Calculated properties

the study of adsorption in BEEF-vdW (on RPBE's structures) gives the (110) surface of TiP2 (I4/mcm) a σ_BEEF-vdW(ΔE_ads(H)) of 0.05 eV, a σ(E_ads) of OH from the BEEF-vdW ensemble of 0.23 eV and a σ_BEEF-vdW(ΔE_ads(H) − ΔE_ads(OH)) of 0.21 eV.